* Ti5NbN6 (space group P-3m1), +0.75% uniaxial strain along [1-100]: PBEsol average volume per atom 9.5 A^3/atom
* TaMoN₂ (space group P4/mmm): PET-OMat-S (machine-learned potential) average volume per atom 10.5 A^3/atom